DFT results

According to MS-PBEl, Mn<sub>5</sub>Cr<sub>3</sub>Co<sub>4</sub>Ge<sub>4</sub> (P-43m, cubic) (remark: doubtful: it includes the strain energy of another functional's geometry) has an energy of mixing from Cr2CoGe and Mn2CoGe in the F-43m structure of -72.11 meV/atom.